PBEsol ΔSCF on HSE06 geometries run on nitrided SiO2 film on the Si(001) substrate, Si atom (bonded to 4 O at 1.61 to 1.63 Å; bonded to the added O; 5.7 Å into the amorphous SiO2 from the other interface) at a Si dangling bond (backed by three O) with added OH (charge 0; 5.4 Å into the amorphous SiO2 from the interface) in a stack (remark: atoms' shifts narrowly missed their lab check; one small model of the interface; the frozen core made Si's shifts 12% too large in test molecules) finished: Si 2p binding energy shift with respect to the same atom without the defect = 0.39 eV, initial-state contribution to the Si 2p core-level shift relative to the same atom without the defect = 0.29 eV, core-hole screening contribution to the Si 2p shift with respect to the same atom in the absence of the defect = 0.10 eV
HSE06 ΔSCF run on HfO2/SiO2 gate stack on Si0.75Ge0.25(001) biaxially strained to Si, Si atom (bonded to 1 H at 1.47 Å, 2 Si at 2.31 to 2.33 Å and 1 Ge at 2.39 Å; bonded to the added H; 1.5 Å into the Si0.75Ge0.25 from the Si0.75Ge0.25/SiO2 interface at the channel's upper face) at a Si vacancy with added 4 H (charge 0; 3.0 Å into the Si0.75Ge0.25 from the Si0.75Ge0.25/SiO2 interface at the channel's upper face) in a stack (remark: atoms' shifts narrowly missed their lab check; one small model of the interface; the alloy is an ordered stand-in; the frozen core made Si's shifts 12% too large in test molecules) finished: Si 2p binding energy shift with respect to the same atom without the defect = -0.03 eV
r²SCAN ΔSCF on HSE06 geometries run on nitrided SiO2 layer on the basal faces of 4H-SiC, Si atom (bonded to 4 O at 1.61 to 1.75 Å; 2.5 Å from the defect's centre; 4.6 Å into the amorphous SiO2 from the interface at the Si face (0001) of 4H-SiC) at an O vacancy (charge +1; spin moment 1 μB; 5.4 Å into the amorphous SiO2 from the interface at the C face (000-1) of 4H-SiC) in a stack (remark: atoms' shifts narrowly missed their lab check; one small model of the interface; the mean of any spin-split line; the carrier is trapped on other atoms nearby; the frozen core made Si's shifts 12% too large in test molecules; includes this model's interface dipole; not converged with the cell's size) finished: Si 2p CLS vs. the mean BE inside defect-free 4H-SiC = 4.43 eV
PBEsol ΔSCF on r²SCAN geometries run on HfSiO4 [I4_1/amd], Al-Si pair (Al_Si–Si_Hf), charge -1, atom: Si with 5 O at 1.70 to 1.91 Å and 1 Si at 2.55 Å, part of the defect (remark: such values missed their lab check; the frozen core may make Si's shifts 10 to 20% too large) finished: Si 2p core-level shift relative to the perfect crystal = 1.64 eV